{"formula": "Si(111), with one Cl on each top Si atom", "case": "etch step (*Si)2SiCl2 + HCl(g) → (*Si)SiCl3 + *SiH (HCl breaking the Si-Si back bond; once the site has reacted with 1 HCl), 1.15 nm² cell", "xc": "RPBE//r2SCAN+rVV10", "remark": "not checked against measurements; includes the strain of a crowded layer", "adsorption energy before reaction (negative if bound) [eV]": 0.04, "reaction energy (from the separated reactants to the product) [eV]": 0.81}
{"formula": "hydroxylated α-cristobalite SiO2(101) (4.9 OH/nm², single silanols)", "case": "etch step (*O)3GeF + HF(g) → (*O)2GeF2 + *OH (HF breaking the Ge-O back bond; Ge in place of the reacting Si atom), periodic slab with a lateral area of 1.63 nm²", "xc": "rev-vdW-DF2//r2SCAN+rVV10", "remark": "not checked against measurements", "adsorption energy before reaction (negative if bound) [eV]": -0.62, "reaction energy (from the separated reactants to the product) [eV]": -0.17, "reaction energy (from the separated reactants to the product, at the best site found) [eV]": -0.24}